crystal & case & method & remark & mean nearest-neighbor distance of Ga [Å] & displacement of Ga from the lattice site [Å] & magnetic moment per dopant [μB] & mean nearest-neighbor distance of the replaced atom in the undoped host [Å] \\
\hline
heavily doped ZnTe (F-43m) with 1.56% substitution of Zn by Ga ([Ga] = 2.8×10²⁰ cm⁻³) & periodically repeated neutral dopants, r2SCAN+rVV10 lattice constants of the pristine host, site symmetry -43m & DFT (r2SCAN) & not checked against measurements & 2.758 & 0.00 & 0.93 & 2.633 \\